{"formula": "β-Si3N4(0001) with 6.0 OH and 6.0 NH per nm²", "case": "reaction Ru(tmm)(CO)3 → Ru(tmm)(CO)2* + CO (Ru(tmm)(CO)3 = tricarbonyl(trimethylenemethane)ruthenium) at a full inhibitor layer of bis(dimethylamino)dimethylsilane (bound by SiMe2(NMe2)2 + H* → SiC4H12N* + C2H7N; 2.0 per nm²), 1.50 nm² cell, gas at 10 Pa", "xc": "transition-state theory on r²SCAN+rVV10", "remark": "not checked against measurements; from a constrained structure, not a true saddle; the slab has a lower form; with estimated vibrations", "log10(ν / s⁻¹) of the reaction out of the adsorbed state at 250 °C": 13.6, "common logarithm of the forward reaction rate coefficient (per second, from the adsorbed state) at 250 °C": -20.5}
{"formula": "OH-covered amorphous SiO₂ (4.1 nm⁻²)", "case": "etch step (*O)2SiF(OH) + HF(g) + HF(g) → (*O)SiF2(OH) + *OH + HF(g) (HF breaking the Si-O back bond, with a second HF as the proton's relay), initial Si site coordination: 1 F at 1.59 Å + 3 O at 1.59/1.61/1.63 Å, A_cell = 1.45 nm²", "xc": "RPBE//r²SCAN+rVV10", "remark": "not checked against measurements; one patch of a glass that a learned potential made; one site of one small amorphous model; the reference surface relaxed to a lower form; the surface is metastable, as it has a lower form", "joint adsorption energy of both molecules prior to reaction, with negative values for bound states [eV]": -0.37, "reaction energy at infinite separation of both reactants and products [eV]": 0.09, "overall reaction energy at the most favorable site found, separated reactants to separated products [eV]": -0.55, "reaction energy from the separated reactants to the adsorbed products, before desorption [eV]": -0.26}
{"formula": "gas-phase dissociative electron attachment e⁻ + SnMe(NMe2) → SnMe + NMe2⁻", "xc": "CCSD(T)//ωB97X-D3(BJ)", "remark": "not checked against measurements", "thermodynamic threshold energy at 0 K [eV]": 2.31}
{"formula": "silicon-doped wurtzite GaN (18.8% of the cation sites) with 6.25% compensating cation vacancies", "case": "relaxed lattice parameters and positions (zero stress), one Ga₃₆Si₉N₄₈ SQS, no configurational averaging", "xc": "r²SCAN+rVV10", "crystallographic density [g/cm³]": 5.500, "effective polar-mode frequency perpendicular to the c-axis [cm-1]": 573, "effective polar phonon frequency for E ∥ c [cm-1]": 541}
{"formula": "an isolated pair of neutral S and Fe atoms", "case": "lowest electronic state found, head-on collision, by centre-of-mass energy", "xc": "scalar-relativistic Hartree-Fock", "remark": "not checked against measurements", "minimum approach distance at an energy of 1000 eV [angstrom]": 0.4688, "minimum approach distance at an energy of 3000 eV [angstrom]": 0.3119}
{"formula": "InAs (F-43m) at 6.25% Sn occupancy of the In site (1.1×10²¹ Sn atoms per cm³)", "case": "without spin-orbit coupling, r2SCAN+rVV10 cell size and shape kept as before doping, periodically spaced neutral dopants", "xc": "TASK on r²SCAN geometries", "remark": "the same calculation in HSE06 missed its lab check", "shift of the absorption onset to higher energy on filling the rigid bands of the undoped host with as many electrons [eV]": 1.528, "optical effective mass of the undoped host in the rigid-band approximation at the same electron concentration [mₑ]": 0.272, "unscreened plasma energy Ep for an equal density of conduction electrons in the frozen band structure of the undoped crystal [eV]": 2.37}
{"formula": "PH adsorbed on the Si-terminated Mo₃Si(110) surface", "xc": "r²SCAN+rVV10//rev-vdW-DF2", "remark": "the same calculation in rev-vdW-DF2 missed its lab check", "formation energy with PH₃(g) and H₂(g) as reference states [eV]": -1.33}
{"formula": "CoSi₂/AlN/CoSi₂ stack in short circuit ((0001)-oriented wurtzite film, Co-terminated (001) electrodes)", "case": "8 cation planes thick, fluorite-type CoSi2 strained to fit the film, abrupt single-domain model, planes counted from the interface that the polarization points away from", "xc": "r²SCAN+rVV10", "remark": "not checked against measurements; an electrode reconstructed", "layer-resolved density of states at EF for cation layer 1 [per eV per cation]": 0.0044, "layer-resolved density of states at EF for cation layer 2 [per eV per cation]": 0.00044, "layer-resolved density of states at EF for cation layer 3 [per eV per cation]": 6e-05, "layer-resolved density of states at EF for cation layer 4 [per eV per cation]": 1e-05, "layer-resolved density of states at EF for cation layer 5 [per eV per cation]": 3.1e-05, "layer-resolved density of states at EF for cation layer 6 [per eV per cation]": 0.00029}
{"formula": "bare Ru(0001)", "case": "reaction HfCl4 → HfCl3* + Cl* at a full inhibitor layer of methanesulfonic acid (bound by MeSO3H → CH3SO3* + ½ H2; 5.7 per nm²), less one molecule per cell,, 1.57 nm² cell", "xc": "rev-vdW-DF2//r²SCAN+rVV10", "remark": "not checked against measurements; a lower path may exist; from a constrained structure, not a true saddle; includes a rearrangement of the surface; the inhibitors move aside, over an unknown barrier; the top may be a constrained point on the way into the layer", "transition-state energy referenced to the reactants at infinite separation [eV]": -0.19, "ETS(inhibited) − ETS(uninhibited), each at its best site [eV]": 2.14}
{"formula": "copper dialuminide (CuAl₂)", "sg": "I4/mcm, #140", "case": "randomly located nitrogen interstitial defects (N_i), defect-to-lattice-site ratio 6.2:100", "xc": "GGA-PBEsol", "RMS atomic displacement from lattice sites [angstrom]": 0.10, "largest principal strain against the perfect crystal at equal volume (in any cell, uncertain by up to 2 points) [%]": 2.1, "average CN (interstitial–Al)": 4}
{"formula": "a Ge dangling bond (backed by three Ge) near the interface of GeO2 on Ge(001)", "case": "1.5 Å into the Ge from interface 2, total charge 0, reaction: Ge-H → bare Ge + H in a nearby bond", "xc": "r²SCAN", "remark": "one path at one site in one model; may include a change elsewhere in the stack; more than one step, with one saddle converged; the products have a lower arrangement; only H's modes are counted, with one too many at the saddle; not checked against measurements", "zero-point energy of the transition state minus that of the reactant state, with hydrogen [eV]": -0.033, "zero-point energy correction to the forward activation energy, with deuterium [eV]": -0.024, "zero-point correction to the reverse barrier with hydrogen [eV]": 0.010, "zero-point correction to the reverse barrier with deuterium [eV]": 0.007, "reaction ZPE change, products minus reactants, with ¹H [eV]": -0.043, "ΔE_ZPE (reaction, D) [eV]": -0.030}
{"formula": "surface reaction O₃_ads → O₂_ads + O_ads on single-crystal Cu(111)", "xc": "harmonic transition-state theory on r²SCAN+rVV10//rev-vdW-DF2", "remark": "the same calculation in rev-vdW-DF2 missed its lab check on barriers; it probably has a faster way to split", "log10(k1/s⁻¹), forward step, T = 200 °C": 12.4, "log10(k1/s⁻¹), forward step, T = 300 °C": 12.5, "log10(k1/s⁻¹), forward step, T = 400 °C": 12.6, "log10 kb (s⁻¹ per site, unit coverages) at 300 °C": -4.3, "log10 of the reactive uptake coefficient per gas-surface collision at T = 300 °C": 0.0}
{"formula": "the gas-phase dissociative electron attachment e⁻ + GaFI2 → GaI2⁻ + F", "xc": "PBE0-D3(BJ)//ωB97X-D3(BJ)", "remark": "not checked against measurements", "thermodynamic threshold energy at 0 K [eV]": 1.79}
{"formula": "4H-silicon carbide", "case": "indium incorporated on the silicon sublattice (In_Si), 4H polytype, charge 0, spin 1/2, on the hexagonal site of Si, about C1 symmetry, nucleus: In with 4 C at 2.10 to 2.18 Å, part of the defect, 2.18 Å from the atom with the most spin", "xc": "HSE", "remark": "the isotropic part lacks core polarization", "¹¹⁵In isotropic hyperfine constant [MHz]": -305, "anisotropic ¹¹⁵In hyperfine interaction constant b (A∥ = a + 2b) [MHz]": 68.8}
{"formula": "SiHCl₃/NiAl(110), clean surface", "case": "coverage 1.08 per nm², reacted: split into SiHCl2 (on Ni) and Cl (on Al and Ni), 1 Si-Cl bond opened", "xc": "r²SCAN+rVV10", "remark": "this method missed its lab check; other products may be lower", "reactive adsorption energy relative to the gas-phase molecule (negative = exothermic) [eV]": -1.41}
{"formula": "GaN", "sg": "P63mc", "case": "I2 stacking fault on (0001), under 2% compressive biaxial strain in the plane", "xc": "r²SCAN", "dilatation normal to the fault plane [angstrom]": 0.006, "potential energy offset for electrons across the fault, cation-face side minus anion-face side [eV]": -0.132}